1. V3TiS4Se4 [#187]: PBE+D3(BJ) density ρ 4.864 g/cm3, mean nearest-neighbour distance 2.423 Å, cell length a 3.259 Å, unit cell dimension c 23.93 Å, mean Ti-site bond distance (CN = 6) 2.416 Å
2. SeS2 [#5], +1% (010) biaxial strain: PET-MAD-S 1.6+D3(BJ) (machine-learned potential) (remark: doubtful: it relaxed to a cell whose proportions differ from the given one's by over 8%) total energy per atom referenced to zero strain 1.274 meV atom⁻¹, average in-plane stress (σxx + σyy)/2 (tensile > 0) 0.605 GPa